r²SCAN predicts that Pd2RuY3 (space group P4/mmm) has an Y-4d N(EF) per eV per Y atom of 0.47, a Ru-4d N(EF) per eV per Ru atom of 0.30 and a Pd-4d N(EF) per eV per Pd atom of 0.14.

r²SCAN predicts that AuZrSc (space group Cmcm) has a Sc-3d N(EF) per eV per Sc atom of 0.93, a Zr-4d N(EF) per eV per Zr atom of 0.94 and an Au-5d N(EF) per eV per Au atom of 0.11.